| compound | space group | case | method | remark | result |
|---|---|---|---|---|---|
| monoclinic ZrO₂ | - | La_Zr–Ti_Zr, charge 0, spin 1/2, about C1 symmetry, nucleus: Ti with 6 O at 1.85 to 2.14 Å, part of the defect, 2.89 Å from the atom with the most spin | PBEsol on HSE06 geometries | not checked against measurements; a lower, rearranged state exists | quadrupole coupling eQVzz/h of ⁴⁷Ti -16.5 MHz |
| an extra Nb atom in amorphous Ni50Ta50 | - | relaxed from the largest voids, mean over sites | r²SCAN | not checked against measurements; a learned potential made the glass; other atoms move most in some hops | solution energy at the easiest hop's saddle (against bulk Nb) 2.46 eV |
| fluorinated anatase TiO₂(101) with 5.2 terminal and 5.2 bridge-bonded F/nm², after 2:1 F-for-O substitution at 2.6 O/nm² | - | removal of one surface atom as TiF4(g), in-plane supercell area: 1.16 nm2 | HSE06//r2SCAN+rVV10 | not checked against measurements; a rebuilt layer, which a real surface needn't reach; an upper bound | removal energy (at the easiest site found, with any ligands taken from the surface) 0.79 eV |
| cleavage of the Ge–O bond by aqueous OH⁻ in the Ge(OH)-OGeOH cluster model of GeO | - | 3 extra explicit H2O, [etchant] = 1 M, associative alternative to the lowest pathway found | r2SCAN-D4/SMD//B3LYP-D4 | this method missed its lab check; rough, as a constrained structure stands in for a saddle | Gibbs energy barrier at 25 °C (largest rise from the reactants or any minimum reached first) 78.6 kJ/mol |
| interstitial H near the interface of Si3N4 on Si(111) | - | 0.3 Å into the Si from interface 1, bonded to 1 N at charge +1, bonded to 1 Si at charge -1, Fermi level at the VBM of Si, against H2 molecules | r²SCAN | one site in one model; its depth differs with its charge; not checked against measurements | formation energy (charge +1) -0.32 eV |
| gallium zinc oxide (amorphous, 5 Ga per 1 Zn) | - | O atom (bonded to 3 Ga; 3.08 Å from the defect) at interstitial H (charge +1; as a hydroxyl; nearest metals Ga at 2.4 Å, Ga at 2.4 Å, Ga at 2.6 Å, Zn at 2.7 Å and Zn at 3.1 Å) | r²SCAN | such values missed their lab check; a learned potential made the glass | quadrupole coupling C_Q of ¹⁷O 4.25 MHz; field-gradient asymmetry η 0.28 |
| β-Si3N4(0001) with 6.0 NH2 and 6.0 NH per nm² | - | band of the antisymmetric N-H stretch of weakly hydrogen-bonded NH2 bonded to Si (2 modes per cell) at the reacting site after the step N-MoF5* + NH3 → N-MoF4(NH2)* + HF (earlier: MoF6 binds at N-H and loses F as HF; one surface proton had also moved), 1.5 nm² cell | rev-vdW-DF2 | the product may have lower forms | mean length of the stretching bonds 1.020 Å |
| the reaction TiCpCl3* → TiCl3* + (Cp)* on Al-terminated γ-TiAl(110) precovered with 6.6 H per nm² | - | 1.37 nm² cell | rev-vdW-DF2 | this method missed its lab check on clean surfaces' barriers; counts from the reactant's rearranged layer; the top may be too high, as its layer is in a higher form than the reactant's; DFT didn't follow the whole path; it binds differently on the clean surface; the clean surface's value is doubtful | energy of the transition state less that on the clean surface, both relative to the gas -0.86 eV |
| gallium zinc oxide (amorphous, 2 Ga per 1 Zn) | - | O atom (bonded to 3 Ga at 1.88 to 1.92 Å), quenched structure 6, no defects | r2SCAN with semicore states | such values missed their lab check; a learned potential made the glass | quadrupole coupling C_Q of ¹⁷O 6.10 MHz |
| Pd₂Si | P-62m | vacancy-mediated Ru diffusion, on the Pd sublattice, in a pair with one Pd vacancy | optB86b-vdW on r2SCAN geometries | the same calculation in r2SCAN missed its lab check | activation energy of diffusion at a fixed vacancy concentration 1.29 eV |
| diamond cubic Si | Fd-3m | Sn_Si–Nᵢ, total magnetic moment 1 μB for q = 0 and 0 μB for q = -1, metastable configuration at q = 0 | HISS | such values missed their lab check | emission width at 0 K (hole capture at charge -1) 0.17 eV |
| hydroxylated monoclinic-phase HfO₂(-111) at 2.3 terminal plus 2.3 bridging OH per nm² | - | reaction O-H* + AsCl3 → O-AsCl2* + HCl (first ligand exchange), computational cell spanning 1.31 nm^2 | rev-vdW-DF2//r2SCAN+rVV10 | not checked against measurements; includes a rearrangement of the surface; the reference surface relaxed to a lower form; the surface rearranged as it relaxed | adsorption energy before reaction (negative if bound) -1.17 eV |